Computed values

When Fe12ZnN4 (Im-3) is calculated with DFT (r2SCAN), the density is 7.10 g/cm^3, the energy above the lowest-energy combination of other phases is 73 meV per atom, the crystal binding energy relative to isolated atoms is 4.52 eV per atom and the D(EF) is 0.31 per eV per atom.
As measured, ZrBe2 (P6/mmm) has a density of 4.429 g/cm³ (X-ray density). When ZrBe2 (Fd-3m) is calculated with DFT (PBE), the density is 4.64 g/cm^3, the crystal binding energy relative to isolated atoms is 4.64 eV per atom and the D(EF) is 0.80 per eV per atom.